DFT results

Formula	Space group	Case	Method	Result
TiSi2O6	P-31m	-	HSE06+BSE	binding energy of the lowest direct exciton 0.943 eV; energy of the lowest bright exciton 3.301 eV; refractive index at 589 nm with excitons 2.259
SrHfAs2O8	P-3m1	-	r²SCAN	density 4.983 g/cm³; mean distance to the nearest neighbour 1.790 Å; lattice constant a 5.455 Å; lattice constant c 7.032 Å; mean distance from the As site to its 4 nearest neighbours 1.679 Å
delafossite CoO2Pd	-	+0.75% strain applied along the [1-100] axis	GGA-PBEsol	lowest optical phonon at the zone centre (negative if imaginary) 161.1 cm⁻¹
tetragonal GaIrScTi	No. 99	-	LDA	computed band gap 0.00 eV
cubic AlCrNiTi	No. 216	+1.2% strain applied along the [001] axis	LDA	density of states within about 0.2 eV of the Fermi level 1.750 states/eV per atom; mean Fermi velocity 1.592 10⁵ m/s; spin polarisation near the Fermi level -52.59 %; largest spin moment on one atom 2.527 μB
Al2AsSb	Pmn21	-	GGA-PBEsol	lowest optical phonon at the zone centre (negative if imaginary) 57.92 cm⁻¹
trigonal CoNi4Pd	No. 156	-	PET-OMat-S (machine-learned potential)	shear modulus (Hill average) 86.14 GPa; Young's modulus (Hill average) 225.2 GPa; elastic constant C11 336.3 GPa; elastic constant C12 138.5 GPa; elastic constant C13 112.3 GPa; elastic constant C33 354.2 GPa
Ca3In2O6	I4/mmm	-	MACE-MPA-0 (machine-learned potential)	energy of formation -2.27 eV per atom
rhombohedral In2O5Zn2	No. 160	-	HSE	volume 12.9 Å³ per atom
trigonal Al3AsPSb	No. 156	-	HSE	computed band gap 0.88 eV
trigonal CuNiSb2	No. 164	-	HISS	computed band gap 0.00 eV
ZrTiSi	Fmmm	-	r²SCAN	volume 17.4 Å³ per atom